DFT results

formula	space group	functional	calculated E<sub>g</sub> (with SOC) [eV]
γ-Au<sub>5</sub>Zn<sub>8</sub>	I-43m	r²SCAN	0.00
Ba3Au2In	P4/mmm	r²SCAN	0.00